DFT results

intermediate species in the vapor-phase ligand exchange of Ni(CH3)Cl with Al(CH3)3 producing Ni(CH3)2 and Al(CH3)2Cl, spin triplet, original bonds retained alongside the new ones | ωB97X-D3(BJ) | Ni-Cl distance (bond that the reaction breaks): 2.39 Å | Ni-Cl Mayer bond order (bond that the reaction breaks): 0.46 | Al-C distance (bond that the reaction breaks): 2.03 Å | Al-C Mayer bond order (bond that the reaction breaks): 0.78 | Ni-C distance (bond that the reaction forms): 2.32 Å | Ni-C Mayer bond order (bond that the reaction forms): 0.35
transition state of the gas-phase ligand exchange NiH(tmeda)Cl + BH3 → NiH2(tmeda) + BH2Cl, singlet path; tmeda: tetramethylethylenediamine | ωB97X-D3(BJ) | Ni-Cl distance (breaking bond): 2.25 Å | Ni-Cl Mayer bond order (breaking bond): 0.66 | B-H distance (breaking bond): 1.29 Å | B-H Mayer bond order (breaking bond): 0.58 | Ni-H distance (forming bond): 1.52 Å | Ni-H Mayer bond order (forming bond): 0.42